DFT results

Compound; Space group; Theory; Shear modulus [GPa]; Young's modulus [GPa]
Gd₃NTe₃; P2₁/c; r2SCAN+rVV10; 21; 56
Mn₂Au₂OS₃; P6̄m2; r2SCAN; 22; 60
Ti₄N₅; Cmcm; PBEsol; 161; 396
Ti19N20; I4/m; r2SCAN; 196; 478
La₄Bi₃Te; Cmmm; r2SCAN+rVV10; 31; 78
Li3IrPd4Cd4In4; P-43m; r2SCAN+rVV10; 33; 90
NdAgS₂; R3̄m; r2SCAN+rVV10; 19; 52
Ni(IO₃)₂ (nickel(II) iodate); P3; r2SCAN+U; 26; 63
AgPd₇O₁₂; P2/m; r2SCAN; 64; 174
Cs₂Sc₆S₉; P3̄1m; r2SCAN; 30; 75
NaLiGd₂Mg₂Si₂O₈F₄; I4₁/acd; r2SCAN; 69; 173
ThTe₄; P4/mcc; r2SCAN+rVV10; 17; 41